Computed values

When a Zn atom (neighbours O at 1.99, 2.00 and 2.02 Å; H at 1.61 Å; nearest metal Zn at 2.70 Å; 1.61 Å from the defect) at interstitial H (charge -1; as H on metal; nearest metals Zn at 1.6 Å, Zn at 1.7 Å, Zn at 2.9 Å, Zn at 3.1 Å and Ga at 3.2 Å) in amorphous Ga-Zn mixed oxide with a molar Ga-to-Zn ratio of 1:2 is calculated with LAK on r2SCAN geometries (remark: such values missed their lab check; a learned potential made the glass; usually not the lowest form at this charge), the QCC C_Q for Zn-67 is 16.4 MHz and the electric field gradient asymmetry parameter is 0.72.
When a Zn atom (with a share of the trapped electrons; neighbours O at 2.00, 2.06 and 2.12 Å; nearest metal Ga at 2.55 Å; 2.35 Å from the defect) at interstitial H (charge -1; as a hydroxyl; nearest metals Ga at 2.3 Å, Zn at 2.3 Å, Zn at 2.6 Å, Zn at 2.7 Å and Zn at 2.8 Å) in amorphous In-Ga-Zn-O (In:Ga:Zn = 1:3:6) is calculated with DFT-r2SCAN (remark: such values missed their lab check; a learned potential made the glass; metals trap two of the electrons, and in HSE06 such forms are almost never as stable as charge +1), the QCC C_Q for Zn-67 is -20.8 MHz and the electric field gradient asymmetry parameter is 0.46.
We ran HSE06 on r2SCAN geometries on a Zn atom (bonded to 4 O; 3.48 Å from the defect) at an O vacancy holding one H (charge -1; as H on metal; the missing O was bonded to 1 In and 2 Zn; nearest metals Zn at 1.7 Å, In at 1.9 Å, Zn at 2.0 Å, Zn at 3.1 Å and Zn at 3.4 Å) in amorphous In-Zn oxide (In:Zn = 1:1) (remark: such values missed their lab check; a learned potential made the glass; it may ionize in a larger cell; metals trap two of the electrons, and in HSE06 such forms are almost never as stable as charge +1) and found that its QCC C_Q for Zn-67 is 34.9 MHz.
When a Zn atom (bonded to 5 O; 2.70 Å from the defect) at interstitial H (charge -1; as a hydroxyl; nearest metals Ga at 2.3 Å, Zn at 2.4 Å, Ga at 2.5 Å, Ga at 2.5 Å and Zn at 2.7 Å) in amorphous Ga-Zn oxide (Ga:Zn = 2:1) is calculated with HSE06 on r2SCAN geometries (remark: such values missed their lab check; a learned potential made the glass; metals trap two of the electrons; includes a lasting rearrangement of the glass), the QCC C_Q for Zn-67 is 33.9 MHz.
When a Zn atom (bonded to 5 O; 3.07 Å from the defect) at interstitial H (charge -1; as H on metal; nearest metals Zn at 1.7 Å, Zn at 1.7 Å, Zn at 2.8 Å, Zn at 3.1 Å and Ga at 3.2 Å) in amorphous Ga-Zn mixed oxide with a molar Ga-to-Zn ratio of 1:1 is calculated with DFT-r2SCAN (remark: such values missed their lab check; a learned potential made the glass; usually not the lowest form at this charge; the sign means little, as η is near 1), the QCC C_Q for Zn-67 is -6.8 MHz and the electric field gradient asymmetry parameter is 0.91.
We ran DFT-r2SCAN on a Zn atom (bonded to 5 O; 3.04 Å from the defect) at an O vacancy holding two H (charge +2; as one H on metal and a hydroxyl; the missing O was bonded to 1 In and 3 Zn; nearest metals In at 1.9 Å, Zn at 2.2 Å, Zn at 2.2 Å, Zn at 2.3 Å and In at 3.3 Å) in amorphous In-Zn mixed oxide with a molar In-to-Zn ratio of 1:3 (remark: such values missed their lab check; a learned potential made the glass) and found that its QCC C_Q for Zn-67 is -14.9 MHz and its electric field gradient asymmetry parameter is 0.60.
We ran HSE06 on r2SCAN geometries on a Zn atom (bonded to 4 O; 3.79 Å from the defect) at interstitial H (charge -1; as H on metal; nearest metals Zn at 1.8 Å, In at 2.0 Å, Zn at 2.8 Å, Zn at 3.0 Å and In at 3.0 Å) in amorphous In-Zn oxide (In:Zn = 1:2) (remark: such values missed their lab check; a learned potential made the glass; usually not the lowest form at this charge) and found that its QCC C_Q for Zn-67 is -13.1 MHz.